Relaxed structures from a DFT study of interstitial Zn at the P core of the Lomer edge dislocation in GaP (F-43m)

They can include metastable forms and reference structures, such as a clean host or a free molecule. Learned potentials proposed many of the starting structures, and made any amorphous part.

The defect in the dipole's cell (Ga280P280Zn, charge -2), relaxed in r2SCAN:
561
Lattice="19.1433 -19.3605 -1.9294 19.1434 19.3605 1.9258 0 0 15.4207" pbc="T T T"
P 29.31 -4.743 -0.091
Ga 19.194 -17.296 -0.003
P 21.204 -15.918 0
P 17.407 -15.838 -0.009
Ga 19.664 -11.77 -0.002
Ga 23.496 -11.812 0
Ga 15.908 -11.679 -0.001
Ga 12.143 -11.523 0.001
P 25.487 -10.471 0
P 21.596 -10.391 -0.002
P 10.205 -10.266 0.001
P 14.074 -10.272 0
P 17.819 -10.344 -0.001
Ga 8.293 -6.424 0.001
Ga 12.116 -6.424 0.001
Ga 15.867 -6.319 0
Ga 19.586 -6.23 -0.002
Ga 23.443 -6.222 -0.005
Ga 27.364 -6.183 -0.038
Ga 31.3 -6.138 0.002
P 10.205 -5.169 0.001
P 6.459 -5.032 0.001
P 13.95 -5.033 0.001
P 17.648 -4.847 0
P 21.456 -4.836 -0.001
P 25.336 -4.793 -0.004
P 33.342 -4.769 0.014
Ga 8.998 -1.197 0.001
Ga 11.417 -1.197 0.001
Ga 5.335 -0.794 0.002
Ga 15.081 -0.794 0
Ga 1.489 -0.714 0
Ga 18.931 -0.717 -0.002
Ga 22.808 -0.671 -0.008
Ga 35.904 -0.664 -0.006
Ga 26.733 -0.598 -0.013
Ga 32.034 -0.552 0.004
P 18.836 -18.635 1.929
Ga 21.409 -14.552 1.928
Ga 17.603 -14.493 1.928
P 23.413 -13.206 1.929
P 19.559 -13.132 1.928
P 15.838 -13 1.928
Ga 10.205 -8.977 1.929
Ga 14.065 -8.979 1.928
Ga 17.822 -9.005 1.927
Ga 21.6 -9.002 1.927
Ga 25.487 -9.034 1.928
Ga 29.341 -9.033 1.931
P 8.271 -7.715 1.929
P 12.138 -7.715 1.928
P 15.943 -7.635 1.928
P 19.685 -7.598 1.927
P 23.525 -7.623 1.927
P 27.4 -7.579 1.935
Ga 10.207 -3.89 1.929
Ga 6.583 -3.725 1.929
Ga 13.831 -3.725 1.929
Zn 28.79 -3.694 1.888
Ga 17.443 -3.49 1.928
Ga 21.237 -3.462 1.927
Ga 25.108 -3.395 1.932
Ga 33.566 -3.364 1.948
P 8.454 -2.436 1.929
P 11.959 -2.437 1.929
P 4.934 -2.132 1.93
P 15.48 -2.132 1.928
P 19.249 -2.066 1.928
P 23.066 -2.03 1.926
P 35.637 -2.023 1.927
P 26.987 -1.937 1.918
P 31.784 -1.823 1.943
Ga 7.87 1.829 1.93
Ga 12.548 1.829 1.929
Ga 3.903 2.013 1.929
Ga 16.517 2.012 1.927
Ga 20.373 2.06 1.924
Ga 24.142 2.14 1.901
Ga 34.582 2.165 1.895
Ga 27.711 2.538 1.935
Ga 31 2.547 1.938
P 10.209 2.981 1.931
P 6.002 3.327 1.93
P 14.416 3.327 1.93
P 18.36 3.44 1.928
P 22.168 3.506 1.919
P 25.766 3.753 1.923
P 32.943 3.763 1.924
P 29.352 4.102 1.925
Ga 8.27 7.412 1.929
Ga 12.142 7.414 1.93
Ga 16.057 7.552 1.929
Ga 19.892 7.589 1.926
Ga 23.647 7.679 1.926
Ga 27.411 7.837 1.927
P 10.204 8.874 1.932
P 14.064 8.896 1.93
P 17.958 8.97 1.928
P 21.736 9.016 1.926
P 25.481 9.088 1.927
Ga 23.685 13.042 1.927
Ga 19.962 13.134 1.927
Ga 16.094 13.154 1.931
P 18.092 14.53 1.93
P 21.903 14.514 1.928
Ga 29.454 -0.963 2.528
P 24.563 0.836 3.841
Ga 19.193 -17.295 3.861
P 21.204 -15.917 3.857
P 17.406 -15.839 3.864
Ga 19.665 -11.769 3.857
Ga 23.499 -11.808 3.857
Ga 15.909 -11.678 3.857
Ga 12.144 -11.521 3.856
P 25.489 -10.466 3.86
P 21.597 -10.39 3.856
P 10.205 -10.266 3.856
P 14.074 -10.271 3.856
P 17.82 -10.343 3.856
Ga 8.293 -6.425 3.857
Ga 12.116 -6.425 3.856
Ga 15.866 -6.32 3.856
Ga 19.584 -6.229 3.856
Ga 23.443 -6.219 3.86
Ga 27.371 -6.169 3.912
Ga 31.273 -6.126 3.862
P 10.205 -5.17 3.857
P 6.46 -5.033 3.857
P 13.949 -5.033 3.856
P 17.646 -4.847 3.855
P 21.452 -4.835 3.855
P 25.329 -4.791 3.862
P 29.294 -4.751 3.891
P 33.344 -4.777 3.861
Ga 8.999 -1.198 3.857
Ga 11.417 -1.198 3.858
Ga 5.341 -0.794 3.858
Ga 15.076 -0.794 3.857
Ga 1.504 -0.713 3.859
Ga 18.92 -0.715 3.857
Ga 22.781 -0.671 3.859
Ga 35.94 -0.665 3.856
Ga 26.603 -0.539 3.864
Ga 32.204 -0.493 3.865
P 7.438 0.513 3.858
P 12.979 0.512 3.857
P 3.545 0.668 3.858
P 16.875 0.666 3.856
P 20.735 0.719 3.855
P 34.194 0.881 3.854
P 28.224 1.269 3.869
P 30.493 1.275 3.874
Ga 10.208 4.451 3.858
Ga 6.16 4.713 3.858
Ga 14.256 4.713 3.857
Ga 18.151 4.808 3.856
Ga 21.961 4.858 3.853
Ga 25.659 5.075 3.853
Ga 33.045 5.08 3.855
Ga 29.35 5.342 3.856
P 8.25 5.966 3.859
P 12.164 5.966 3.859
P 16.144 6.157 3.858
P 20.003 6.224 3.854
P 23.722 6.356 3.853
P 27.419 6.557 3.855
P 31.281 6.558 3.854
Ga 14.061 10.335 3.857
Ga 17.949 10.362 3.856
Ga 21.73 10.357 3.854
Ga 25.488 10.381 3.854
P 16.022 11.745 3.858
P 23.61 11.726 3.854
P 12.136 11.785 3.861
P 19.866 11.763 3.855
Ga 18.319 15.907 3.857
Ga 22.114 15.871 3.856
P 20.312 17.298 3.856
Ga 29.379 -2.451 4.718
P 27.049 -1.877 5.739
P 31.692 -1.844 5.732
P 18.806 -18.644 5.783
Ga 21.408 -14.552 5.786
Ga 17.603 -14.493 5.792
P 23.412 -13.206 5.785
P 19.558 -13.132 5.787
P 15.84 -12.996 5.788
Ga 10.205 -8.976 5.784
Ga 14.065 -8.978 5.784
Ga 17.822 -9.003 5.784
Ga 21.602 -9 5.785
Ga 25.485 -9.04 5.799
Ga 29.349 -9.028 5.786
P 8.271 -7.714 5.785
P 12.138 -7.714 5.784
P 15.943 -7.634 5.784
P 19.685 -7.598 5.784
P 23.527 -7.625 5.787
P 27.395 -7.6 5.825
Ga 10.206 -3.89 5.784
Ga 6.58 -3.724 5.785
Ga 13.834 -3.724 5.784
Ga 17.453 -3.489 5.783
Ga 21.266 -3.455 5.782
Ga 25.205 -3.376 5.784
Ga 33.503 -3.371 5.788
P 8.453 -2.436 5.785
P 11.961 -2.437 5.785
P 4.928 -2.133 5.785
P 15.486 -2.133 5.783
P 19.264 -2.067 5.783
P 23.111 -2.035 5.779
P 35.596 -2.029 5.777
Ga 7.869 1.83 5.786
Ga 12.548 1.83 5.785
Ga 3.903 2.014 5.787
Ga 16.516 2.013 5.785
Ga 20.371 2.062 5.786
Ga 24.143 2.139 5.794
Ga 34.579 2.164 5.81
Ga 27.697 2.555 5.791
Ga 31.007 2.56 5.795
P 10.208 2.982 5.786
P 6.002 3.329 5.786
P 14.415 3.328 5.785
P 18.358 3.442 5.784
P 22.167 3.507 5.785
P 25.754 3.767 5.788
P 32.95 3.773 5.791
P 29.35 4.109 5.79
Ga 8.271 7.416 5.787
Ga 12.141 7.418 5.786
Ga 16.054 7.557 5.785
Ga 19.891 7.59 5.783
Ga 23.647 7.68 5.782
Ga 27.41 7.838 5.782
P 10.204 8.876 5.788
P 14.061 8.902 5.788
P 17.957 8.971 5.784
P 21.736 9.016 5.782
P 25.479 9.089 5.782
Ga 23.686 13.041 5.783
Ga 19.963 13.134 5.784
Ga 16.092 13.153 5.788
P 18.095 14.53 5.783
P 21.905 14.513 5.783
P 29.352 -4.637 7.561
Ga 19.178 -17.302 7.711
P 17.382 -15.858 7.713
P 21.193 -15.923 7.71
Ga 19.666 -11.766 7.712
Ga 23.496 -11.813 7.715
Ga 15.909 -11.674 7.714
Ga 12.143 -11.516 7.715
P 25.486 -10.475 7.72
P 21.598 -10.39 7.712
P 10.204 -10.262 7.713
P 14.074 -10.267 7.713
P 17.821 -10.341 7.712
Ga 8.293 -6.424 7.712
Ga 12.118 -6.423 7.712
Ga 15.871 -6.318 7.711
Ga 19.595 -6.225 7.71
Ga 23.47 -6.207 7.708
Ga 27.473 -6.099 7.734
Ga 31.227 -6.098 7.73
P 10.205 -5.169 7.712
P 6.459 -5.032 7.712
P 13.953 -5.033 7.712
P 17.654 -4.847 7.71
P 21.469 -4.834 7.707
P 25.372 -4.788 7.705
P 33.327 -4.784 7.708
Ga 8.997 -1.197 7.712
Ga 11.417 -1.197 7.713
Ga 5.332 -0.795 7.713
Ga 15.082 -0.794 7.711
Ga 1.481 -0.715 7.713
Ga 18.935 -0.716 7.711
Ga 22.819 -0.671 7.706
Ga 35.885 -0.668 7.706
Ga 26.752 -0.589 7.691
Ga 31.962 -0.583 7.7
P 7.432 0.511 7.712
P 12.982 0.511 7.712
P 3.532 0.665 7.713
P 16.884 0.664 7.711
P 20.754 0.714 7.71
P 24.628 0.801 7.71
P 34.083 0.812 7.714
P 28.231 1.272 7.716
P 30.476 1.275 7.718
Ga 10.208 4.452 7.714
Ga 6.16 4.713 7.714
Ga 14.255 4.714 7.713
Ga 18.15 4.809 7.712
Ga 21.959 4.858 7.714
Ga 25.655 5.083 7.714
Ga 33.044 5.089 7.716
Ga 29.349 5.357 7.712
P 8.25 5.966 7.715
P 12.164 5.968 7.714
P 16.144 6.157 7.713
P 20.002 6.224 7.712
P 23.717 6.361 7.713
P 27.414 6.564 7.714
P 31.282 6.566 7.714
Ga 14.053 10.342 7.718
Ga 17.948 10.363 7.713
Ga 21.73 10.357 7.711
Ga 25.488 10.381 7.711
P 16.022 11.743 7.714
P 23.61 11.726 7.711
P 12.138 11.793 7.726
P 19.866 11.763 7.711
Ga 18.293 15.908 7.71
Ga 22.104 15.872 7.711
P 20.296 17.296 7.71
Ga 29.353 -3.36 9.531
P 18.794 -18.648 9.637
Ga 21.402 -14.557 9.637
Ga 17.599 -14.496 9.633
P 23.407 -13.214 9.638
P 19.555 -13.134 9.636
P 15.836 -13 9.637
Ga 10.205 -8.973 9.641
Ga 14.067 -8.975 9.64
Ga 17.825 -9.001 9.639
Ga 21.606 -8.998 9.637
Ga 25.492 -9.033 9.643
P 8.271 -7.712 9.64
P 12.139 -7.712 9.64
P 15.945 -7.632 9.639
P 19.69 -7.596 9.638
P 23.534 -7.619 9.635
P 27.411 -7.585 9.639
Ga 10.206 -3.889 9.639
Ga 6.576 -3.723 9.64
Ga 13.837 -3.723 9.639
Ga 17.463 -3.488 9.637
Ga 21.286 -3.457 9.633
Ga 25.232 -3.381 9.619
Ga 33.469 -3.379 9.623
P 8.451 -2.436 9.639
P 11.961 -2.437 9.64
P 4.92 -2.134 9.64
P 15.492 -2.134 9.638
P 19.279 -2.069 9.637
P 23.139 -2.037 9.632
P 27.155 -1.95 9.609
P 35.561 -2.034 9.633
P 31.548 -1.945 9.616
Ga 7.865 1.828 9.64
Ga 12.55 1.829 9.64
Ga 3.894 2.011 9.641
Ga 16.521 2.011 9.639
Ga 20.38 2.058 9.637
Ga 24.159 2.119 9.636
Ga 34.546 2.125 9.64
Ga 27.704 2.553 9.639
Ga 31 2.555 9.64
P 10.208 2.98 9.64
P 5.997 3.326 9.64
P 14.418 3.326 9.639
P 18.365 3.439 9.638
P 22.179 3.497 9.639
P 25.759 3.758 9.638
P 32.943 3.762 9.639
P 29.351 4.108 9.639
Ga 8.274 7.415 9.643
Ga 12.141 7.417 9.643
Ga 16.055 7.555 9.641
Ga 19.891 7.591 9.639
Ga 23.646 7.683 9.641
Ga 27.409 7.843 9.641
P 10.207 8.876 9.644
P 14.064 8.898 9.642
P 17.958 8.971 9.64
P 21.734 9.018 9.639
P 25.478 9.092 9.64
Ga 23.684 13.043 9.638
Ga 19.959 13.136 9.638
Ga 16.085 13.157 9.639
P 18.087 14.529 9.636
P 21.901 14.514 9.638
P 29.352 -4.668 11.546
Ga 26.791 -0.606 11.535
Ga 19.182 -17.3 11.561
P 17.391 -15.851 11.555
P 21.196 -15.922 11.564
Ga 19.665 -11.768 11.561
Ga 23.493 -11.818 11.563
Ga 15.907 -11.678 11.565
Ga 12.143 -11.519 11.567
P 25.484 -10.481 11.56
P 21.597 -10.392 11.562
P 10.205 -10.264 11.567
P 14.074 -10.269 11.566
P 17.819 -10.344 11.565
Ga 8.293 -6.423 11.568
Ga 12.118 -6.422 11.567
Ga 15.871 -6.317 11.567
Ga 19.595 -6.226 11.564
Ga 23.458 -6.215 11.561
Ga 27.389 -6.144 11.558
Ga 31.312 -6.141 11.561
P 10.205 -5.168 11.567
P 6.458 -5.031 11.567
P 13.953 -5.032 11.567
P 17.655 -4.846 11.565
P 21.468 -4.833 11.563
P 25.356 -4.781 11.556
P 33.342 -4.775 11.563
Ga 8.996 -1.197 11.567
Ga 11.417 -1.196 11.567
Ga 5.327 -0.795 11.568
Ga 15.086 -0.795 11.566
Ga 1.471 -0.717 11.567
Ga 18.942 -0.718 11.564
Ga 22.832 -0.677 11.559
Ga 35.867 -0.673 11.562
Ga 31.909 -0.608 11.551
P 7.429 0.51 11.567
P 12.985 0.51 11.567
P 3.525 0.663 11.568
P 16.889 0.663 11.565
P 20.764 0.71 11.563
P 24.652 0.783 11.556
P 34.052 0.79 11.559
P 28.232 1.277 11.569
P 30.473 1.28 11.569
Ga 10.209 4.448 11.568
Ga 6.158 4.71 11.568
Ga 14.258 4.711 11.567
Ga 18.153 4.806 11.565
Ga 21.963 4.856 11.563
Ga 25.661 5.076 11.567
Ga 33.04 5.083 11.565
Ga 29.348 5.346 11.571
P 8.251 5.961 11.568
P 12.166 5.963 11.568
P 16.147 6.154 11.566
P 20.005 6.223 11.565
P 23.722 6.356 11.565
P 27.418 6.56 11.566
P 31.279 6.562 11.566
Ga 10.208 10.326 11.575
Ga 14.063 10.331 11.573
Ga 17.949 10.363 11.567
Ga 21.73 10.359 11.566
Ga 25.487 10.384 11.567
P 16.022 11.744 11.566
P 23.609 11.728 11.566
P 12.145 11.778 11.569
P 19.865 11.765 11.566
Ga 18.269 15.906 11.563
Ga 22.093 15.873 11.565
P 20.278 17.293 11.565
P 18.817 -18.641 13.491
Ga 21.406 -14.555 13.491
Ga 17.603 -14.493 13.482
P 23.41 -13.21 13.493
P 19.558 -13.132 13.488
P 15.836 -13.001 13.492
Ga 25.474 -9.053 13.482
Ga 10.205 -8.976 13.495
Ga 14.065 -8.978 13.494
Ga 17.822 -9.004 13.492
Ga 21.599 -9.004 13.489
P 8.271 -7.714 13.495
P 12.138 -7.714 13.494
P 15.943 -7.634 13.493
P 19.685 -7.599 13.491
P 23.525 -7.626 13.487
P 27.394 -7.61 13.47
Ga 10.206 -3.889 13.495
Ga 6.576 -3.723 13.495
Ga 13.836 -3.723 13.494
Ga 17.461 -3.488 13.493
Ga 21.283 -3.459 13.491
Ga 25.221 -3.392 13.489
Ga 33.468 -3.381 13.497
Ga 29.34 -3.254 13.477
P 8.451 -2.436 13.495
P 11.961 -2.436 13.495
P 4.921 -2.133 13.496
P 15.491 -2.133 13.494
P 19.278 -2.069 13.492
P 23.137 -2.039 13.49
P 35.561 -2.033 13.493
P 27.138 -1.941 13.478
P 31.561 -1.924 13.505
Ga 7.866 1.828 13.495
Ga 12.55 1.828 13.494
Ga 3.896 2.011 13.494
Ga 16.521 2.011 13.492
Ga 20.38 2.058 13.488
Ga 24.16 2.119 13.478
Ga 34.56 2.14 13.468
Ga 27.704 2.533 13.519
Ga 31.004 2.545 13.513
P 10.208 2.979 13.495
P 5.998 3.325 13.495
P 14.419 3.326 13.494
P 18.365 3.439 13.492
P 22.18 3.497 13.486
P 25.764 3.754 13.491
P 32.943 3.763 13.487
P 29.349 4.095 13.493
Ga 8.271 7.408 13.496
Ga 12.144 7.41 13.496
Ga 16.06 7.549 13.495
Ga 19.892 7.59 13.492
Ga 23.649 7.68 13.492
Ga 27.411 7.84 13.493
P 10.208 8.866 13.496
P 14.068 8.89 13.496
P 17.959 8.97 13.494
P 21.737 9.016 13.492
P 25.48 9.09 13.493
Ga 23.683 13.044 13.494
Ga 19.959 13.136 13.493
Ga 16.096 13.151 13.493
P 18.087 14.53 13.493
P 21.9 14.514 13.494
P 7.434 0.512 15.423
P 12.982 0.511 15.422
P 3.537 0.666 15.422
P 16.882 0.664 15.42
P 20.75 0.714 15.417
P 24.622 0.796 15.403
P 34.119 0.832 15.392
P 28.242 1.24 15.437
P 30.485 1.257 15.431
Ga 10.208 4.448 15.423
Ga 6.158 4.71 15.422
Ga 14.258 4.71 15.422
Ga 18.153 4.805 15.42
Ga 21.961 4.858 15.411
Ga 25.662 5.075 15.418
Ga 33.041 5.08 15.416
Ga 29.351 5.343 15.416
P 8.25 5.961 15.424
P 12.165 5.963 15.424
P 16.147 6.153 15.423
P 20.004 6.223 15.418
P 23.723 6.355 15.419
P 27.419 6.558 15.419
P 31.281 6.56 15.418
Ga 10.208 10.316 15.421
Ga 14.068 10.328 15.42
Ga 17.951 10.362 15.421
Ga 21.731 10.357 15.42
Ga 25.488 10.382 15.421
P 16.024 11.744 15.423
P 23.61 11.726 15.42
P 12.145 11.781 15.423
P 19.867 11.763 15.42
Ga 18.27 15.906 15.422
Ga 22.093 15.873 15.421
P 20.278 17.294 15.422
